{"compound": "SrLaMnFeO6", "space_group": "Cm", "method": "r2SCAN+U", "atomic volume [Å³ per atom]": 11.6}
{"compound": "Nb₆IrSb", "space_group": "Pm3̄, #200", "method": "r2SCAN meta-GGA", "unscreened Drude ħω_p [eV]": 2.84, "lowest plasmon excitation energy [eV]": 21.17, "−ε1/ε2 at 633 nm": 0.25, "percentage of solar radiation absorbed by an opaque slab [%]": 34, "luminous transmittance of a 10 nm thick film [%]": 13, "⟨ε2^inter⟩ (800–2500 nm)": 60}
{"compound": "BaSrCuSi₃", "space_group": "Fmmm, #69", "method": "r2SCAN meta-GGA", "electron occupation of the 5p subshell per barium atom": 6.0, "barycentre of the filled part of the Ba 5p band referenced to the Fermi energy [eV]": -13.58, "electron occupation of the 3d subshell per copper atom": 9.8, "barycentre of the filled part of the Cu 3d band referenced to the Fermi energy [eV]": -3.28, "electron occupation of the 3p subshell per silicon atom": 3.5, "barycentre of the filled part of the Si 3p band referenced to the Fermi energy [eV]": -2.77}
{"compound": "SbTe2", "space_group": "Cmce", "method": "r2SCAN+rVV10", "remark": "metallic, and in good metals electrons carry most of the heat", "B/G": 3.42, "vl [km/s]": 2.97, "transverse sound velocity [km/s]": 1.36, "average elastic wave velocity vm [km/s]": 1.53, "characteristic Debye temperature Θ [K]": 145, "lower limit of lattice thermal conductivity [W/m·K]": 0.32}
{"compound": "Ca₄Ag₂O", "space_group": "I4/mmm, #139", "method": "r2SCAN meta-GGA", "absorptive part of the interband relative permittivity at 3 eV": 3.6, "absorptive part of the interband relative permittivity at 5 eV": 2.7}
{"compound": "Ca₃Ga₂N₄", "space_group": "C2/m, #12", "method": "r2SCAN shifted to the HSE06 gap", "static refractive index n(0)": 2.31, "high-frequency dielectric constant": 5.32, "RI at 589 nm": 2.47, "optical birefringence (λ → ∞)": 0.236, "birefringence (λ = 589 nm)": 0.285, "E_onset (direct absorption, α = 1/μm) [eV]": 2.35}
{"compound": "Zr10AlSnSb4", "space_group": "I422", "method": "r2SCAN meta-GGA", "DOS(EF) [per eV per atom]": 0.59}
{"compound": "Hf₃Co", "space_group": "Imm2, #44", "method": "r2SCAN meta-GGA", "Hf 5d partial density of states at the Fermi level per eV per Hf atom": 0.78, "Co 3d partial density of states at the Fermi level per eV per Co atom": 0.41}
{"compound": "Rb2CrBr2Cl2", "space_group": "Cmce", "method": "r2SCAN+U+rVV10", "hole effective mass along b [m_e]": 1.1, "hole effective mass along c [m_e]": 1.1, "mh* (∥ a) [m_e]": 10}
{"compound": "InSiS₃", "space_group": "P3̄1m, #162", "method": "r2SCAN+rVV10", "effective mass of conduction electrons within the a–b plane [m_e]": 0.23, "electron effective mass along c [m_e]": 0.25}
{"compound": "CuGa2AsS2", "space_group": "I-4m2", "method": "r2SCAN shifted to the HSE06 gap", "calculated onset–gap separation (E_onset − E_gap) [eV]": 0.02, "E_onset (direct absorption, α = 10/μm) [eV]": 2.38, "589 nm absorption coefficient due to k-conserving transitions [per μm]": 4.6, "ideal PCE at 0.5 μm absorber thickness (direct transitions only) [%]": 31.5}
{"compound": "La₂MoCrC₃", "space_group": "Cm, #8", "method": "r2SCAN meta-GGA", "La 5d partial density of states at the Fermi level per eV per La atom": 0.47, "La 4f partial density of states at the Fermi level per eV per La atom": 0.092, "Mo 4d partial density of states at the Fermi level per eV per Mo atom": 0.94, "Cr 3d partial density of states at the Fermi level per eV per Cr atom": 0.93, "C 2p partial density of states at the Fermi level per eV per C atom": 0.15}
{"compound": "NiSnF₄", "space_group": "C2, #5", "system": "Sn-119 Moessbauer spectrometry", "method": "r2SCAN+rVV10", "chemical isomer shift of tin relative to SnO₂ or CaSnO₃ [mm/s]": 3.61, "quadrupole splitting (QS) at the Sn site [mm/s]": 1.75, "principal component of the electric field gradient at the tin site [×10²¹ V/m²]": -20.4, "ηQ(Sn)": 0.49}
{"compound": "Cr₅SnSe₈", "space_group": "Cm, #8", "method": "r2SCAN meta-GGA", "atomic volume [Å³ per atom]": 22.0}
{"compound": "C15H13N3", "space_group": "P21", "method": "r2SCAN+rVV10", "formation energy from the elements [eV atom⁻¹]": 0.03}
{"compound": "MgIr₂B₂", "space_group": "I4/mmm, #139", "method": "r2SCAN meta-GGA", "density of states at the Fermi energy including spin-orbit interaction [per eV per atom]": 0.12, "E_coh with spin-orbit coupling [eV atom⁻¹]": 5.84}
{"compound": "ZrNb₂Si₂", "space_group": "P4/mbm, #127", "method": "r2SCAN meta-GGA", "bulk modulus K [GPa]": 180}
{"compound": "Ag₃Au₄Al", "space_group": "P4/mmm, #123", "method": "r2SCAN meta-GGA", "remark": "metallic, and in good metals electrons carry most of the heat", "B/G": 4.77, "vl [km/s]": 3.43, "transverse sound velocity [km/s]": 1.39, "average elastic wave velocity vm [km/s]": 1.58, "characteristic Debye temperature Θ [K]": 182, "lower limit of lattice thermal conductivity [W/m·K]": 0.52}
{"compound": "Ac2Rh", "space_group": "R-3m", "method": "r2SCAN+rVV10", "DOS(EF) [per eV per atom]": 0.77}
{"compound": "BaPtSi", "space_group": "P213", "method": "r2SCAN meta-GGA", "electron occupation of the 5p subshell per barium atom": 6.0, "barycentre of the filled part of the Ba 5p band referenced to the Fermi energy [eV]": -13.57, "electron occupation of the 5d subshell per platinum atom": 9.1, "barycentre of the filled part of the Pt 5d band referenced to the Fermi energy [eV]": -3.60, "electron occupation of the 3p subshell per silicon atom": 3.3, "barycentre of the filled part of the Si 3p band referenced to the Fermi energy [eV]": -2.78}
{"compound": "Ti₃Nb₂In₂", "space_group": "C2/m, #12", "method": "r2SCAN meta-GGA", "DOS(EF) [per eV per atom]": 0.59}
{"compound": "Sr2CoGe2O7", "space_group": "P-421m", "method": "r2SCAN+U", "Co quadrupolar coupling magnitude [MHz]": 24.0, "frequency of the uppermost Co NQR line [MHz]": 5.15, "principal component of the electric field gradient at the germanium site [×10²¹ V/m²]": 9.29, "ηQ(Ge)": 0.81, "Ge quadrupolar coupling magnitude [MHz]": 44.0, "frequency of the uppermost Ge NQR line [MHz]": 6.94}
{"compound": "Sr₂PtZn₃Ge₄", "space_group": "P4̄m2, #115", "method": "r2SCAN meta-GGA", "principal component of the electric field gradient at the strontium site [×10²¹ V/m²]": -0.99, "ηQ(Sr)": 0.45, "Sr quadrupolar coupling magnitude [MHz]": 7.29, "frequency of the uppermost Sr NQR line [MHz]": 1.20}
{"compound": "Ni4IrPt5", "space_group": "P4/mmm", "method": "r2SCAN meta-GGA", "average Bader charge of Ni [e]": 0.43, "average Bader charge of Ir [e]": 0.09, "average Bader charge of Pt [e]": -0.37}
{"compound": "Tm2(C2O4)3·6H2O", "space_group": "P-1", "method": "r2SCAN+rVV10 shifted to the HSE06 gap", "refractive index at 589 nm for light polarized at 49° to b": 1.53, "refractive index along c* at a wavelength of 589 nm": 1.67, "refractive index at 589 nm in a direction 40° from the a axis": 1.68}
{"compound": "Sr2EuCu2RuO8", "space_group": "P4/mmm", "method": "r2SCAN+U", "principal component of the electric field gradient at the strontium site [×10²¹ V/m²]": 2.54, "ηQ(Sr)": 0.00, "Sr quadrupolar coupling magnitude [MHz]": 18.8, "frequency of the uppermost Sr NQR line [MHz]": 3.13, "principal component of the electric field gradient at the copper site [×10²¹ V/m²]": -10.9, "ηQ(Cu)": 0.00}
{"compound": "YHfNi₂", "space_group": "P4/mmm, #123", "method": "r2SCAN meta-GGA", "atomic volume [Å³ per atom]": 17.5}
{"compound": "Y3Cu2In9", "space_group": "Immm", "method": "r2SCAN meta-GGA", "width of the energy range where the principal components of Re ε differ in sign [eV]": 0.00, "⟨ε2^inter⟩ (800–2500 nm)": 45}
{"compound": "EuScGe", "space_group": "I4/mmm", "method": "r2SCAN meta-GGA", "Sc quadrupolar coupling magnitude [MHz]": 17.3, "frequency of the uppermost Sc NQR line [MHz]": 3.69, "principal component of the electric field gradient at the germanium site [×10²¹ V/m²]": -1.40, "ηQ(Ge)": 0.00, "Ge quadrupolar coupling magnitude [MHz]": 6.64, "frequency of the uppermost Ge NQR line [MHz]": 1.11}
{"compound": "KGeTe₃", "space_group": "P1̄, #2", "method": "r2SCAN+rVV10", "bulk modulus K [GPa]": 18}
{"compound": "Ba₂BiNbO₆", "space_group": "C2/m, #12", "method": "r2SCAN meta-GGA", "distance between the nearest niobium and oxygen atoms [Å]": 2.00, "distance between the nearest bismuth and oxygen atoms [Å]": 2.34, "distance between the nearest barium and oxygen atoms [Å]": 2.70}
{"compound": "Cu₂CoFe₃(PO₄)₆", "space_group": "P1, #1", "method": "r2SCAN+U", "distance between the nearest phosphorus and oxygen atoms [Å]": 1.50, "distance between the nearest cobalt and oxygen atoms [Å]": 1.84, "distance between the nearest iron and oxygen atoms [Å]": 1.87, "distance between the nearest copper and oxygen atoms [Å]": 1.98}